Simulation summary

formula  symmetry  functional  vibrational free energy (50 K) [meV/atom]  vibrational free energy (100 K) [meV/atom]  vibrational free energy (200 K) [meV/atom]  vibrational free energy (298 K) [meV/atom]  vibrational free energy (600 K) [meV/atom]  vibrational free energy (1000 K) [meV/atom]
Ba2Sb2O5  P2_1/c, #14  r2SCAN meta-GGA  45  41  24  -2  -123  -341
zinc manganese oxide Zn2MnO4  P4_322, #95  r2SCAN+U  68  67  59  44  -38  -201
SeO2  P4_2/mbc, #135  r2SCAN+rVV10  68  65  54  35  -60  -239
AgMg2GaTe4  I-42m  r2SCAN+rVV10  24  17  -9  -47  -205  -476
sodium beryllium fluoride Na2BeF4  P2_1/c, #14  r2SCAN meta-GGA  61  59  47  27  -70  -256
MgNi2TeO6  P21/c  r2SCAN+U  70  69  61  46  -34  -196
Sc4Te5S  C2/m, #12  r2SCAN+rVV10  26  21  -2  -36  -185  -441
MgZnS2  Pmn21  r2SCAN meta-GGA  42  40  26  2  -112  -322
lanthanum copper antimonide La3Cu3Sb4  I-43d, #220  r2SCAN meta-GGA  21  16  -9  -46  -203  -471
MnSe2O6  P2_1/c, #14  r2SCAN+U  74  73  64  49  -32  -194
inverse trirutile WCr2O6  P4_2/mnm, #136  r2SCAN+U  77  76  70  58  -14  -163
calcium chromium nitride Ca2CrN3  P-1, #2  r2SCAN meta-GGA  70  68  60  44  -39  -205